Simulation summary

monoclinic AuAlS$_{2}$ (C2/c, No. 15), (001)-plane biaxial strain: -1.5% by DFT-PBEsol → calculated min. direct gap 1.035 eV
monoclinic SbInS$_{3}$ (P2$_{1}$/m, No. 11) by DFT-PBEsol → calculated min. direct gap 1.315 eV